Calculated properties

Q: What does GGA-PBEsol give for ZnHg3S3Se [R3m]?
A: The elastic stiffness coefficient c44 is 15.45 GPa, the polycrystalline Poisson's ratio ν (Hill average) is 0.370, the v_L (polycrystal) is 3.412 km/s, the polycrystalline shear wave velocity is 1.552 km/s and the Debye temperature derived from elastic moduli is 178.9 K.

Task: estimate the HSE result for Cd2SnSiAs4 [I-42m].
Answer: elastic stiffness coefficient c44 38.14 GPa, polycrystalline Poisson's ratio ν (Hill average) 0.289, v_L (polycrystal) 4.344 km/s, polycrystalline shear wave velocity 2.365 km/s and Debye temperature derived from elastic moduli 264.8 K

Task: estimate the MACE-MPA-0 (machine-learned potential) result for Li2InGaSe4 [I-4].
Answer: elastic stiffness coefficient c44 25.19 GPa, polycrystalline Poisson's ratio ν (Hill average) 0.271, v_L (polycrystal) 3.584 km/s, polycrystalline shear wave velocity 2.009 km/s and Debye temperature derived from elastic moduli 226.0 K

Q: What does MACE-MPA-0 (machine-learned potential) give for FeScF6 [R-3]?
A: The elastic stiffness coefficient c44 is 43.28 GPa, the polycrystalline Poisson's ratio ν (Hill average) is 0.124, the v_L (polycrystal) is 5.257 km/s, the polycrystalline shear wave velocity is 3.445 km/s and the Debye temperature derived from elastic moduli is 452.6 K.

Q: What does PET-OMat-S (machine-learned potential) give for YRh3Sn2 [P6mm]?
A: The elastic stiffness coefficient c44 is 52.58 GPa, the polycrystalline Poisson's ratio ν (Hill average) is 0.282, the v_L (polycrystal) is 4.828 km/s, the polycrystalline shear wave velocity is 2.659 km/s and the Debye temperature derived from elastic moduli is 324.5 K.

Task: estimate the PET-OMat-S (machine-learned potential) result for Pd5AgSi [P4/mmm].
Answer: elastic stiffness coefficient c44 44.99 GPa, polycrystalline Poisson's ratio ν (Hill average) 0.359, v_L (polycrystal) 4.464 km/s, polycrystalline shear wave velocity 2.095 km/s and Debye temperature derived from elastic moduli 279.8 K

Task: estimate the GGA-PBEsol result for CaAl2La [Fm-3m].
Answer: elastic stiffness coefficient c44 54.22 GPa, direction-averaged ω_p 4.278 eV, orientation-averaged ρλ product 13.58 10⁻¹⁶ Ω m², polycrystalline Poisson's ratio ν (Hill average) 0.225, v_L (polycrystal) 4.888 km/s and polycrystalline shear wave velocity 2.913 km/s

Q: What does PET-OMat-S (machine-learned potential) give for ordered Zr0.5Ti0.5As [P-3m1]?
A: The elastic stiffness coefficient c44 is 44.48 GPa, the polycrystalline Poisson's ratio ν (Hill average) is 0.327, the v_L (polycrystal) is 5.147 km/s, the polycrystalline shear wave velocity is 2.612 km/s and the Debye temperature derived from elastic moduli is 325.9 K.

Q: What does PET-MAD-S 1.6 (machine-learned potential) give for V4GaAlN2 [P-6m2]?
A: The elastic stiffness coefficient c44 is 144.5 GPa, the polycrystalline Poisson's ratio ν (Hill average) is 0.237, the v_L (polycrystal) is 7.788 km/s, the polycrystalline shear wave velocity is 4.571 km/s and the Debye temperature derived from elastic moduli is 671.6 K.

Q: What does SevenNet-0 (machine-learned potential) give for BaRhCoP2 [I-4m2]?
A: The elastic stiffness coefficient c44 is 17.85 GPa, the polycrystalline Poisson's ratio ν (Hill average) is 0.346, the v_L (polycrystal) is 4.067 km/s, the polycrystalline shear wave velocity is 1.972 km/s and the Debye temperature derived from elastic moduli is 245.6 K.

Q: What does PET-MAD-S 1.6 (machine-learned potential) give for Zr6Ti4ZnAg [I4/mmm]?
A: The elastic stiffness coefficient c44 is 51.50 GPa, the polycrystalline Poisson's ratio ν (Hill average) is 0.359, the v_L (polycrystal) is 4.450 km/s, the polycrystalline shear wave velocity is 2.086 km/s and the Debye temperature derived from elastic moduli is 256.9 K.

Q: What does PET-OMAD-S (machine-learned potential) give for Sr3In [P4/mmm]?
A: The elastic stiffness coefficient c44 is 13.73 GPa, the polycrystalline Poisson's ratio ν (Hill average) is 0.247, the v_L (polycrystal) is 2.795 km/s, the polycrystalline shear wave velocity is 1.620 km/s and the Debye temperature derived from elastic moduli is 153.8 K.